Calculated properties

(110) tetragonal NbW4 surface [No. 139], 4.5 Å slab | r2SCAN meta-GGA | E_surf 3.22 J/m²
trigonal ordered Ta0.5Nb0.5SSe [No. 156], S-site As (next to 3 Nb), 5.56% As substitution | PBE+D3(BJ) | N(E) within ~0.4 eV of E_F 0.564 states/eV per atom
rhombohedral ordered CdI1.5Cl0.5 [No. 166], two-dimensional crystal, 2-layer stack | HSE06@PBE | calculated electronic band gap 2.96 eV
orthorhombic TaMo2ReS8 [No. 25], neutral Ta antisite on the Mo site (site 2 of 2), 24-atom supercell, referenced to the pure elements | MACE-MPA-0+D3(BJ) (machine-learned potential) | ΔE_f -0.65 eV
(100) monoclinic ordered MnSi0.5Ge0.5 surface [No. 4], 9.3 Å slab | DFT (PBE) | net magnetization 0.85 μ_B/atom
hexagonal IrCo3 [No. 187], neutral Co-site vacancy (next to 9 Co and 3 Ir), supercell of 36 atoms | DFT (PBEsol) | mean outward displacement of first-shell atoms from the defect site -0.009 Å | largest displacement of a host atom 0.040 Å
orthorhombic PdAuSn8 [No. 21] | PET-OMAD-S (machine-learned potential) | modulus of rigidity (Hill average) 12.40 GPa | E_VRH 34.84 GPa
trigonal ordered K0.5Na2.5Sb [No. 156] | PET-OMAD-S (machine-learned potential) | enthalpy of formation -0.42 eV/atom
rhombohedral HfSi2N4 [No. 160] | AM05 | volume per atom 10.0 Å³/atom
ZrSnSe4 [P2/m], sheet, 2 layers | r2SCAN meta-GGA | N(E) within ~0.2 eV of E_F 0.167 states/eV per atom
(100) monoclinic SiC surface [No. 12], 5.0 Å slab | r2SCAN meta-GGA | E_vac − E_F 4.51 eV [expt.: SiC (phase not stated): work function 3.5 eV (effective Richardson value, thermionic emission)]
W2MoGe2Si4 [Imm2], (010) surface, 9.8 Å film | SevenNet-l3i5 (machine-learned potential) | E_surf 2.07 J/m²